- Al2 Co3 Cu1 [P4/mmm]: DFT (PBEsol) magnetization M 0.17 Bohr magnetons per atom